- tetragonal CuGa7Sr2 (P-4m2): DFT-r2SCAN plasma energy (a) 5.4 eV, plasma energy (c) 3.2 eV
- Nb3Al3C (Fd-3m): DFT-r2SCAN plasma energy 2.7 eV, root mean square Fermi speed 0.31 ×10⁶ m/s, coupling weighted logarithmic mean phonon energy 22 meV, coupling weighted root mean square phonon energy 27 meV, lambda times mean square phonon energy 390 meV², phonon energy below which half of lambda lies 20 meV
- hexagonal CaLiPb (P-6m2): PBEsol+SOC plasma energy 2.1 eV, root mean square Fermi speed 0.37 ×10⁶ m/s, coupling weighted logarithmic mean phonon energy 11 meV, coupling weighted root mean square phonon energy 17 meV, lambda times mean square phonon energy 83 meV², phonon energy below which half of lambda lies 8.7 meV
- Sc4ZrN5 (Immm): DFT-r2SCAN plasma energy (a) 4.4 eV, plasma energy (b) 4.6 eV, plasma energy (c) 3.6 eV
- Ti3CSe (Cmcm): DFT-r2SCAN plasma energy (a) 2.6 eV, plasma energy (b) 2.0 eV, plasma energy (c) 2.7 eV
- hexagonal InPtY (P-62m): DFT-r2SCAN plasma energy 4.0 eV, root mean square Fermi speed 0.38 ×10⁶ m/s, coupling weighted logarithmic mean phonon energy 12 meV, coupling weighted root mean square phonon energy 14 meV, lambda times mean square phonon energy 120 meV², phonon energy below which half of lambda lies 13 meV
- orthorhombic platinum digermanide (Pnnm): PBEsol+SOC plasma energy 3.9 eV, root mean square Fermi speed 0.57 ×10⁶ m/s, states of both spins at Fermi level 0.32 per eV per atom, electron phonon coupling lambda 0.38, transport electron phonon coupling 0.37, phonon energy below which half of the transport coupling lies 13 meV
- tetragonal CaCu2Si2 (I4/mmm): DFT-r2SCAN plasma energy 6.0 eV, root mean square Fermi speed 0.87 ×10⁶ m/s, states of both spins at Fermi level 0.29 per eV per atom, electron phonon coupling lambda 0.27, transport electron phonon coupling 0.28, phonon energy below which half of the transport coupling lies 19 meV
- PrRh3C (Pm-3m): DFT-r2SCAN plasma energy 2.7 eV, root mean square Fermi speed 0.54 ×10⁶ m/s, coupling weighted logarithmic mean phonon energy 15 meV, coupling weighted root mean square phonon energy 24 meV, lambda times mean square phonon energy 140 meV², phonon energy below which half of lambda lies 15 meV
- tetragonal tungsten digermanide (I4/mmm): DFT-r2SCAN plasma energy 2.8 eV, root mean square Fermi speed 0.52 ×10⁶ m/s, states of both spins at Fermi level 0.17 per eV per atom, electron phonon coupling lambda 0.20, transport electron phonon coupling 0.20, phonon energy below which half of the transport coupling lies 18 meV
- Ca2Pt3ZnSi4 (P-4m2): PBEsol+SOC plasma energy 4.9 eV, root mean square Fermi speed 0.63 ×10⁶ m/s, states of both spins at Fermi level 0.39 per eV per atom, electron phonon coupling lambda 0.53, transport electron phonon coupling 0.55, phonon energy below which half of the transport coupling lies 10 meV
- orthorhombic BNNb2 (Cmcm): DFT-r2SCAN plasma energy (a) 5.8 eV, plasma energy (b) 3.1 eV, plasma energy (c) 5.0 eV
- tetragonal Al2LaSiZn (I4mm): DFT-r2SCAN plasma energy 4.9 eV, root mean square Fermi speed 0.62 ×10⁶ m/s, states of both spins at Fermi level 0.48 per eV per atom, electron phonon coupling lambda 0.54, transport electron phonon coupling 0.54, phonon energy below which half of the transport coupling lies 18 meV
- cubic Ca6IrSr2 (Fm-3m): PBEsol+SOC plasma energy 2.3 eV, root mean square Fermi speed 0.30 ×10⁶ m/s, states of both spins at Fermi level 0.90 per eV per atom, electron phonon coupling lambda 0.16, transport electron phonon coupling 0.15, phonon energy below which half of the transport coupling lies 8.3 meV
- tetragonal Ag2Au3 (I4/mmm): PBEsol+SOC plasma energy 7.8 eV, root mean square Fermi speed 1.18 ×10⁶ m/s, states of both spins at Fermi level 0.28 per eV per atom, electron phonon coupling lambda 0.16, transport electron phonon coupling 0.16, phonon energy below which half of the transport coupling lies 10 meV
- tetragonal dinickel boride (I4/mcm): DFT-r2SCAN plasma energy (a) 4.7 eV, plasma energy (c) 5.8 eV